Simulation summary

[optB88-vdW//rev-vdW-DF2] elementary step NH₃* + O* → NH₂* + OH* on Ru(10-11) (remark: the same calculation in rev-vdW-DF2 missed its lab check): activation barrier from the separately adsorbed reactants = 0.94 eV